Ti8C5 (R-3m): calculated and measured properties

### Lattice constant a
| source | value | notes |
|---|---|---|
| expt. | 6.115 Å | trigonal ordered |
| DFT-PBEsol | 6.075 Å | calculated |
| DFT-PBE | 6.134 Å | calculated |
| DFT (r2SCAN) | 6.127 Å | calculated |

### Lattice constant c
| source | value | notes |
|---|---|---|
| expt. | 14.9 Å | trigonal ordered |
| DFT (r2SCAN) | 14.86 Å | calculated |
| DFT-PBE | 14.88 Å | calculated |
| DFT-PBEsol | 14.73 Å | calculated |